When ordered Zr0.25Ti0.75Si0.75Ge0.25 (No. 6) is calculated with PET-OMat-S (machine-learned potential), the volume is 16.0 Å³/atom.